Computed values

1. Ru at the Σ = 5 (310)[001] symmetric tilt grain boundary in bcc W, substituted for W, areal solute concentration 6.3 atoms/nm²: PBEsol with spin–orbit coupling + Landauer transport (remark: the same calculation in r2SCAN missed its lab check on pure metals' clean boundaries; the solute changed the boundary's structure; the functionals differ widely on the added resistance; may not be converged) specific resistance added to the clean boundary's 0.080 fΩ m², specific resistance 1.32 fΩ m², mean electron reflection probability 51.7 %, Landauer conductance per area 0.3901 ×10¹⁵ S/m²
2. Sn at the Σ3(111)[11̄0] coherent twin boundary in fcc Ir, substituted for Ir, areal solute concentration 5.21 atoms/nm²: PBEsol with spin–orbit coupling + Landauer transport (remark: the same calculation in r2SCAN missed its lab check on pure metals' clean boundaries; may not be converged) specific resistance added to the clean boundary's 0.444 fΩ m², specific resistance 0.582 fΩ m², mean electron reflection probability 51.4 %, Landauer conductance per area 0.8839 ×10¹⁵ S/m²
3. Zn solute at the fcc Cu Σ7 (321)[1̄11] STGB, substituted for Cu, areal solute concentration 1.05 atoms/nm²: LAK + Landauer transport (remark: the same calculation in r2SCAN missed its lab check on pure metals' clean boundaries; may not be converged) specific resistance added to the clean boundary's -0.011 fΩ m², specific resistance 0.151 fΩ m², mean electron reflection probability 14.7 %, Landauer conductance per area 0.9741 ×10¹⁵ S/m²